DFT results

Q: What does vdW-DF2 give for Ti5Al2C3 (R-3m)?
A: The electronic density of states near the Fermi level (within about 0.4 eV) is 0.376 states/eV per atom.

Task: estimate the DD-r2SCANH result for a neutral Sr self-interstitial in tetragonal Ga2O4Sr (I-42d, tetragonal) (28-site supercell).
Answer: theoretical largest E_g near the Fermi energy 3.938 eV and theoretical energy gap between occupied and unoccupied states 3.938 eV
When undoped Ga2O4Sr (phase not stated) is measured, the optical gap is 4.7 eV (optical absorption).

Q: What does HISS+SOC give for the cubic AuGeLaSr (110) surface (F-43m, cubic) (5.3-Å-thick slab)?
A: The theoretical electronic band gap is 0.61 eV.

Q: What does r2SCAN meta-GGA give for the cubic AgLaZn2 (110) surface (Fm-3m, cubic) (4.8-Å-thick slab)?
A: The theoretical electronic band gap is 0.00 eV.

Task: estimate the r2SCAN meta-GGA result for a neutral Y vacancy (next to 4 Al and 3 Au) in Y4Au3Al (Pmm2) (32-atom cell).
Answer: average displacement of first-nearest-neighbor atoms away from the defect site -0.232 Å and largest host-atom relaxation distance 0.444 Å

Task: estimate the r2SCAN meta-GGA result for AgGe2As3 (Cc).
Answer: theoretical energy gap between occupied and unoccupied states 0.022 eV

Task: estimate the rev-vdW-DF2 result for monoclinic MoS4Te2W2 (Cm, monoclinic).
Answer: CBM effective mass 0.64 m_e

Task: estimate the DFT-LDA result for a neutral As vacancy in rhombohedral As3La8NP3 (R-3m, rhombohedral) (30-atom simulation cell, with respect to the elemental phases) (remark: doubtful: it includes the strain energy of another functional's geometry).
Answer: defect formation energy 3.47 eV

Task: estimate the vdW-DF-C09 result for Lu replacing Ta in beta-NOTa (Lu doping level: 6.25%) (remark: doubtful: the moment doesn't fit the electron count, so bands are partly filled on this k-mesh).
Answer: total magnetic moment per cell 1.428 μ_B and largest local magnetic moment (spin contribution) 0.332 μ_B

Task: estimate the HSE06 hybrid DFT result for Ga substituting for Sn (site 3 of 4) in Sn4Si4CGe7 (Cm) (12.5% Ga).
Answer: theoretical energy gap between occupied and unoccupied states 0.000 eV

Task: estimate the DFT-LDA result for orthorhombic CaPb2Te3 (Immm, orthorhombic).
Answer: theoretical electronic band gap 1.03 eV

Q: What does DFT-LDA give for a sheet of monoclinic Br2S2Zr (C2/m, monoclinic) (layer count 1)?
A: The E_vac − E_VBM is 6.17 eV.

Q: What does rVV10 give for a neutral H vacancy in trigonal H2S2Sr (P-3m1, trigonal) (45-site supercell) (remark: doubtful: differences from other cells or methods may come from unequal k-meshes, smearings or other settings)?
A: The largest local magnetic moment (spin contribution) is 0.688 μ_B.

Q: What does HSE06 hybrid DFT give for the orthorhombic BMn2 (010) surface (Fddd, orthorhombic) (7.1-Å-thick slab) (remark: doubtful: the cells may be in different spin or electronic states, so their differences needn't come from the stated change)?
A: The electronic density of states near the Fermi level (within about 0.2 eV) is 0.432 states/eV per atom.

Task: estimate the vdW-DF-C09 result for Ti replacing La in monazite-type LaO4V (on 1 of 4 sublattice sites).
Answer: total magnetic moment per cell 1 μ_B and largest local magnetic moment (spin contribution) 0.401 μ_B

Q: What does PBEsol+DMFT give for Ti2Mn4Al3 (P-3m1)?
A: The largest long-lived d-shell local moment in the paramagnetic state is 1.222 μ_B and the maximum short-time (τ = 0) d-shell moment is 2.233 μ_B.

Q: What does r2SCAN meta-GGA give for hexagonal CoIn2Ti6 (P-62m, hexagonal)?
A: The unit-cell parameter a is 7.602 Å and the unit cell dimension c is 3.152 Å.

Task: estimate the r2SCAN meta-GGA result for orthorhombic FeGaIr2PdTi2Zn (I212121, orthorhombic).
Answer: magnetization M 0.06 μ_B/atom

Task: estimate the r2SCAN meta-GGA result for Au replacing Ge in cubic GeMg2O4 (Fd-3m, cubic) (on 1 of 8 sublattice sites).
Answer: total magnetic moment per cell 3 μ_B and largest local magnetic moment (spin contribution) 0.980 μ_B

Q: What does HSE12 give for the orthorhombic GdMnO3 (100) surface (11.1-Å-thick slab) (remark: not the ground state)?
A: The EA is 3.37 eV.

Q: What does PBEsol+U give for the rutile O2V (100) surface (P42/mnm, tetragonal) (6.8-Å-thick slab) (remark: doubtful: it includes the strain energy of another functional's geometry)?
A: The surface energy γ is 0.61 J/m2.

Q: What does HSE06 hybrid DFT give for the monoclinic Ba8Pd2Pt3 (110) surface (C2/m, monoclinic) (22.9-Å-thick slab)?
A: The theoretical electronic band gap is 0.00 eV.

Q: What does r2SCAN+SOC give for monoclinic N9W8Zn (Cc, monoclinic) (intermediate pair configuration) (remark: doubtful: it includes the strain energy of another functional's geometry)?
A: The binding energy E_b of the defect pair (negative for attraction) is 0.297 eV.

Task: estimate the DFT (PBEsol) result for a neutral Hf-on-Nb antisite defect (site 2 of 2) in trigonal HfN6Nb2V3 (P3m1, trigonal) (48-site supercell).
Answer: electronic density of states near the Fermi level (within about 0.4 eV) 0.395 states/eV per atom